Calculated properties

Formula, System, Theory, "Distance from the Y atom to its nearest neighbour, As (charge 0) [Å]", Displacement of the Y atom from the lattice site (charge 0) [Å]
indium monoarsenide, point defect Y_In, DD-RSH-CAM, 2.71, 0.15